Simulation summary

We ran DFT-r2SCAN on LuY₉Co₈Al₆ in Pm, #6 and found that its bulk modulus B_0 is 71 GPa. When Ti9V9Zn17Ga37 in Immm is calculated with DFT-r2SCAN, the bulk modulus B_0 is 106 GPa. When NaCuZnSiS4 in I-4 is calculated with DFT-r2SCAN, the bulk modulus B_0 is 64 GPa. We ran r²SCAN+rVV10 on Hg₂SnSiAs₄ in I-4, #82 and found that its bulk modulus B_0 is 64 GPa. We ran r²SCAN+rVV10 on Mg₄Zn₂As₂Te₃ in P6₃/mmc, #194 and found that its bulk modulus B_0 is 60 GPa. When Sm₂CoHfO₆ in P2₁/c, #14 is calculated with r²SCAN+U+rVV10, the bulk modulus B_0 is 175 GPa. When Ta2FeAl3 in P63/mmc is calculated with DFT-r2SCAN, the bulk modulus B_0 is 172 GPa. When inverse Heusler Fe₂CoSi in F-43m, #216 is calculated with DFT-r2SCAN, the bulk modulus B_0 is 218 GPa. We ran r²SCAN+U on Bi₂Mg₈O₁₁ in P2₁, #4 and found that its bulk modulus B_0 is 99 GPa. We ran r²SCAN+rVV10 on Y2Se3 in C2/m and found that its bulk modulus B_0 is 35 GPa. When Cr₂Be₃Si in P4₃32, #212 (NM calculation) is calculated with DFT-r2SCAN, the bulk modulus B_0 is 202 GPa. When Sc₂Ni in Fd-3m, #227 is calculated with DFT-r2SCAN, the bulk modulus B_0 is 90 GPa.